According to GW (G₀W₀@PBE), GeSi3O8 (C2) has a theoretical VBM–CBM gap of 8.17 eV.
At the PBE level, Hf2TiN3 (Immm) ((001) plane strained biaxially by +0.8%) shows a theoretical VBM–CBM gap of 0.00 eV.
At the LDA level, FeZn (Pm-3m) shows a theoretical VBM–CBM gap of 0.00 eV.
At the PBE+D3(BJ) level, ordered In0.5Ga0.5S (R3m) shows a lowest optical-branch frequency at the BZ center (negative for an imaginary mode) of 56.87 cm⁻¹.
At the PBE level, In2NP (P3m1) shows a density of states within about 0.2 eV of the Fermi energy of 0.123 states/eV per atom.
According to PBE, La2NiO4 (I4/mmm) has an E_form of -2.62 eV/atom.
According to WC, ordered W0.5Mo0.5N (P3m1) ((0001) plane strained biaxially by -4.5%) has a density of states within about 0.2 eV of the Fermi energy of 0.636 states/eV per atom.
According to rev-vdW-DF2, PtMoS4 (P2/m) has a lowest optical-branch frequency at the BZ center (negative for an imaginary mode) of -78.98 cm⁻¹.
At the vdW-DF-C09 level, LaScB2O6 (R-3) (uniaxial strain ε = -1.5% along [11-20]) (remark: doubtful) shows a directionally averaged hole effective mass (harmonic mean) of 1.742 m₀.
According to PBEsol, wurtzite Si0.5Ge0.5 ((0001) plane strained biaxially by +3%) has a strain energy of 22.09 meV/atom and an average in-plane stress (σ_xx + σ_yy)/2 (tensile > 0) of 5.277 GPa.
As measured, GeSe (Pnma) has a formation enthalpy of -50.3 kJ/mol (298.15 K). According to rev-vdW-DF2, GeSe (F-43m) has an E_form of 0.05 eV/atom.
In experiments on CsBr (Pm-3m), the band gap is 7.3 eV. According to GW (G₀W₀@PBE), CsCl-type CsBr (Pm-3m) has a theoretical VBM–CBM gap of 6.50 eV.
According to PBE+D3(BJ), MgZn2O3 (Cmc2_1) (ordered Cmc21 structure with 56% unlike-atom pairs) (remark: doubtful: it includes the strain energy of another functional's geometry) has an E_form of -1.81 eV/atom.
At the PBEsol level, BiSbSe3 (R3m) (remark: doubtful: it includes the strain energy of another functional's geometry) shows an E_form of -0.31 eV/atom.
According to PBE+D3(BJ), ordered In0.75Ga0.25Se (P3m1) ((11-20) plane strained biaxially by -1%) has a theoretical direct band gap of 0.302 eV.
At the PBEsol level, PbZnSSe (P3m1) (under 2 GPa) shows a theoretical VBM–CBM gap of 0.63 eV.